Calculated properties

formula  system  theory  remark  result
amorphous phase of In-Ga-Zn-O with 4:1:1 cation stoichiometry  O atom (neighbours Zn at 1.97 Å (which has 4 O), In at 2.17 Å (5 O), In at 2.25 Å (6 O), In at 2.33 Å (6 O)), no defects, quench #1, broadening = 1 eV, energy calibrated to expt. ZnO peak  r²SCAN with a full core hole  not checked against measurements; a learned potential made the glass  peak cross-section of the O K-edge absorption (1st of 4 peaks) 1.03 Mb; peak cross-section of the O K-edge absorption (2nd of 4 peaks) 0.88 Mb; peak cross-section of the O K-edge absorption (3rd of 4 peaks) 0.53 Mb; peak cross-section of the O K-edge absorption (4th of 4 peaks) 0.38 Mb
amorphous In-Ga-Zn oxide (In:Ga:Zn = 3:1:1)  O atom (neighbours In at 2.07 Å (which has 5 O), In at 2.07 Å (5 O), In at 2.08 Å (6 O)), defect-free, quenched sample 2, 1 eV broadening, energy scale calibrated to ZnO's measured peak  r²SCAN with a full core hole  not checked against measurements; a learned potential made the glass  peak cross-section of the O K-edge absorption (1st of 2 peaks) 1.16 Mb; peak cross-section of the O K-edge absorption (2nd of 2 peaks) 0.68 Mb
InGaZnO4 in the amorphous phase  O atom (neighbours Ga at 1.84 Å (which has 5 O), Zn at 2.05 Å (6 O), In at 2.09 Å (5 O)), no defects, quench #2, broadening = 1 eV, energy calibrated to expt. ZnO peak  r²SCAN with half a core hole  not checked against measurements; a learned potential made the glass  peak cross-section of the O K-edge absorption (1st of 3 peaks) 1.18 Mb; peak cross-section of the O K-edge absorption (2nd of 3 peaks) 0.77 Mb; peak cross-section of the O K-edge absorption (3rd of 3 peaks) 0.59 Mb
amorphous phase of In-Ga-Zn-O with 5:1:3 cation stoichiometry  O atom (neighbours Ga at 1.82 Å (which has 4 O), Ga at 1.83 Å (4 O), Zn at 2.05 Å (5 O)), no defects, quench #2, broadening = 1 eV, energy calibrated to expt. ZnO peak  LAK with a full core hole on r²SCAN geometries  not checked against measurements; a learned potential made the glass  peak cross-section of the O K-edge absorption (the only peak) 1.38 Mb
amorphous In-Ga-Zn oxide (In:Ga:Zn = 5:1:6)  O atom (neighbours Ga at 1.85 Å (which has 4 O), Zn at 2.03 Å (4 O), In at 2.12 Å (5 O); 3.22 Å from the defect) at an O vacancy (charge 0; the missing O was bonded to 3 In; nearest metals In at 1.3 Å, In at 2.2 Å, In at 3.0 Å, Zn at 3.3 Å and In at 3.3 Å), 1 eV broadening, energy scale calibrated to ZnO's measured peak  r²SCAN with a full core hole  not checked against measurements; a learned potential made the glass; includes a lasting rearrangement of the glass  peak cross-section of the O K-edge absorption (1st of 4 peaks) 1.08 Mb; peak cross-section of the O K-edge absorption (2nd of 4 peaks) 0.79 Mb; peak cross-section of the O K-edge absorption (3rd of 4 peaks) 0.64 Mb; peak cross-section of the O K-edge absorption (4th of 4 peaks) 0.37 Mb
amorphous phase of In-Ga-Zn-O with 1:3:6 cation stoichiometry  O atom (neighbours Ga at 1.84 Å (which has 4 O), Zn at 2.04 Å (4 O), Zn at 2.06 Å (4 O), In at 2.20 Å (6 O); 3.68 Å from the defect) at an O vacancy (charge +2; the missing O was bonded to 2 In, 1 Ga and 1 Zn; nearest metals In at 2.0 Å, Zn at 2.2 Å, Ga at 2.3 Å, In at 2.7 Å and Zn at 3.3 Å), 1 eV line broadening, absolute energy scale set by the measured peak of ZnO  r²SCAN with a full core hole  not checked against measurements; a learned potential made the glass; includes a lasting rearrangement of the glass  peak cross-section of the O K-edge absorption (1st of 3 peaks) 1.23 Mb; peak cross-section of the O K-edge absorption (2nd of 3 peaks) 1.00 Mb; peak cross-section of the O K-edge absorption (3rd of 3 peaks) 0.54 Mb
amorphous phase of In-Ga-Zn-O with 4:2:3 cation stoichiometry  O atom (neighbours Zn at 2.00 Å (which has 5 O), In at 2.10 Å (4 O), In at 2.30 Å (5 O), In at 2.31 Å (5 O); 2.6 Å from the defect) at an O vacancy (charge 0; the missing O was bonded to 1 In, 1 Ga and 1 Zn; nearest metals Ga at 1.6 Å, Zn at 1.7 Å, In at 2.3 Å, In at 3.0 Å and Zn at 3.1 Å), 1 eV line broadening, absolute energy scale set by the measured peak of ZnO  r²SCAN with a full core hole  not checked against measurements; a learned potential made the glass  peak cross-section of the O K-edge absorption (1st of 3 peaks) 1.19 Mb; peak cross-section of the O K-edge absorption (2nd of 3 peaks) 0.70 Mb; peak cross-section of the O K-edge absorption (3rd of 3 peaks) 0.45 Mb
amorphous phase of In-Ga-Zn-O with 1:1:2 cation stoichiometry  O atom (neighbours Ga at 1.85 Å (which has 4 O), Zn at 1.96 Å (4 O), Zn at 2.06 Å (4 O), In at 2.27 Å (6 O); 2.86 Å from the defect) at an O vacancy (charge +2; the missing O was bonded to 1 In, 1 Ga and 2 Zn; nearest metals Zn at 2.4 Å, In at 2.4 Å, Zn at 2.6 Å, Ga at 2.8 Å and Ga at 3.6 Å), 1 eV line broadening, absolute energy scale set by the measured peak of ZnO  LAK with a full core hole on r²SCAN geometries  not checked against measurements; a learned potential made the glass; includes a lasting rearrangement of the glass  peak cross-section of the O K-edge absorption (1st of 4 peaks) 0.74 Mb; peak cross-section of the O K-edge absorption (2nd of 4 peaks) 0.88 Mb; peak cross-section of the O K-edge absorption (3rd of 4 peaks) 0.85 Mb; peak cross-section of the O K-edge absorption (4th of 4 peaks) 0.49 Mb
In-Zn-O in the amorphous phase (In:Zn at. ratio 1:3)  O atom (neighbours Zn at 1.91 Å (which has 3 O), Zn at 2.01 Å (4 O), Zn at 2.08 Å (4 O), Zn at 2.11 Å (4 O), Zn at 2.47 Å (5 O)), no defects, quench #3, broadening = 1 eV, energy calibrated to expt. ZnO peak  r²SCAN with half a core hole  not checked against measurements; a learned potential made the glass  peak cross-section of the O K-edge absorption (1st of 4 peaks) 1.20 Mb; peak cross-section of the O K-edge absorption (2nd of 4 peaks) 0.81 Mb; peak cross-section of the O K-edge absorption (3rd of 4 peaks) 0.59 Mb; peak cross-section of the O K-edge absorption (4th of 4 peaks) 0.48 Mb
amorphous phase of In-Ga-Zn-O with 2:1:2 cation stoichiometry  O atom (neighbours Ga at 1.87 Å (which has 4 O), Ga at 1.98 Å (5 O), Zn at 2.05 Å (5 O)), no defects, quench #2, broadening = 1 eV, energy calibrated to expt. ZnO peak  r²SCAN with a full core hole  not checked against measurements; a learned potential made the glass  peak cross-section of the O K-edge absorption (1st of 3 peaks) 1.51 Mb; peak cross-section of the O K-edge absorption (2nd of 3 peaks) 0.67 Mb; peak cross-section of the O K-edge absorption (3rd of 3 peaks) 0.51 Mb
In2O3 in the amorphous phase  O atom (of a hydroxyl; neighbours In at 2.20 Å (which has 5 O), In at 2.21 Å (5 O), In at 2.62 Å (6 O); H at 0.995 Å; 1.0 Å from the defect) at interstitial H (charge +1; as a hydroxyl; nearest metals In at 2.6 Å, In at 2.7 Å, In at 2.8 Å, In at 2.9 Å and In at 3.1 Å), 1 eV line broadening, absolute energy scale set by the measured peak of ZnO  r²SCAN with half a core hole  not checked against measurements; a learned potential made the glass  peak cross-section of the O K-edge absorption (1st of 5 peaks) 0.72 Mb; peak cross-section of the O K-edge absorption (2nd of 5 peaks) 0.77 Mb; peak cross-section of the O K-edge absorption (3rd of 5 peaks) 1.23 Mb; peak cross-section of the O K-edge absorption (4th of 5 peaks) 1.20 Mb; peak cross-section of the O K-edge absorption (5th of 5 peaks) 0.45 Mb
amorphous In-Ga-Zn oxide (In:Ga:Zn = 1:3:2)  O atom (neighbours Ga at 1.93 Å (which has 4 O), Ga at 1.96 Å (3 O), Ga at 2.01 Å (4 O), In at 2.41 Å (5 O); 2.36 Å from the defect) at an O vacancy (charge 0; the missing O was bonded to 3 Ga; nearest metals Ga at 1.4 Å, Ga at 1.7 Å, Ga at 2.1 Å, Ga at 3.5 Å and Ga at 3.5 Å), 1 eV broadening, energy scale calibrated to ZnO's measured peak  LAK with a full core hole on r²SCAN geometries  not checked against measurements; a learned potential made the glass  peak cross-section of the O K-edge absorption (1st of 3 peaks) 1.30 Mb; peak cross-section of the O K-edge absorption (2nd of 3 peaks) 0.97 Mb; peak cross-section of the O K-edge absorption (3rd of 3 peaks) 0.77 Mb
amorphous In-Ga-Zn oxide (In:Ga:Zn = 10:1:1)  O atom (neighbours In at 2.02 Å (which has 5 O), In at 2.04 Å (5 O), In at 2.15 Å (4 O); 3.19 Å from the defect) at an O vacancy (charge 0; the missing O was bonded to 2 In and 1 Ga; nearest metals In at 1.7 Å, In at 1.8 Å, Ga at 2.2 Å, In at 3.6 Å and Zn at 3.8 Å), 1 eV broadening, energy scale calibrated to ZnO's measured peak  r²SCAN with half a core hole  not checked against measurements; a learned potential made the glass; it may ionize in a larger cell  peak cross-section of the O K-edge absorption (1st of 4 peaks) 0.98 Mb; peak cross-section of the O K-edge absorption (2nd of 4 peaks) 0.67 Mb; peak cross-section of the O K-edge absorption (3rd of 4 peaks) 0.83 Mb; peak cross-section of the O K-edge absorption (4th of 4 peaks) 0.48 Mb
amorphous In-Ga-Zn oxide (In:Ga:Zn = 1:2:1)  O atom (neighbours Ga at 1.81 Å (which has 4 O), Zn at 1.95 Å (4 O), In at 2.28 Å (4 O); 3.19 Å from the defect) at an O vacancy (charge 0; the missing O was bonded to 1 In and 2 Ga; nearest metals Ga at 1.4 Å, In at 1.7 Å, Ga at 2.9 Å, Zn at 3.3 Å and Ga at 3.4 Å), 1 eV broadening, energy scale calibrated to ZnO's measured peak  r²SCAN with half a core hole  not checked against measurements; a learned potential made the glass  peak cross-section of the O K-edge absorption (1st of 2 peaks) 1.32 Mb; peak cross-section of the O K-edge absorption (2nd of 2 peaks) 0.49 Mb
amorphous phase of In-Ga-Zn-O with 3:1:2 cation stoichiometry  O atom (of a hydroxyl; neighbours In at 2.20 Å (which has 6 O), In at 2.23 Å (6 O), In at 2.27 Å (5 O); H at 0.999 Å; 1.0 Å from the defect) at interstitial H (charge +1; as a hydroxyl; nearest metals In at 2.6 Å, In at 2.6 Å, In at 2.7 Å, Ga at 2.8 Å and Ga at 2.9 Å), 1 eV line broadening, absolute energy scale set by the measured peak of ZnO  r²SCAN with a full core hole  not checked against measurements; a learned potential made the glass  peak cross-section of the O K-edge absorption (1st of 2 peaks) 0.67 Mb; peak cross-section of the O K-edge absorption (2nd of 2 peaks) 1.60 Mb
amorphous phase of In-Ga-Zn-O with 1:1:4 cation stoichiometry  O atom (neighbours Ga at 1.82 Å (which has 4 O), Zn at 1.98 Å (4 O), Zn at 2.04 Å (4 O), Zn at 2.13 Å (5 O)), no defects, quench #3, broadening = 1 eV, energy calibrated to expt. ZnO peak  r²SCAN with half a core hole  not checked against measurements; a learned potential made the glass  peak cross-section of the O K-edge absorption (1st of 3 peaks) 1.20 Mb; peak cross-section of the O K-edge absorption (2nd of 3 peaks) 1.08 Mb; peak cross-section of the O K-edge absorption (3rd of 3 peaks) 0.49 Mb